Simulation summary

Task: estimate the r2SCAN result for a TiNbGe4(010) slab [Amm2] (7.4 Å film).
Answer: workfunction 4.6 eV